First-principles data

Crystal; Symmetry; System; Method; Remark; Workfunction [eV]
CaAgP(10-10) surface; P-62m; 12.0 Å thick film; DFT-PBEsol; doubtful; 2.54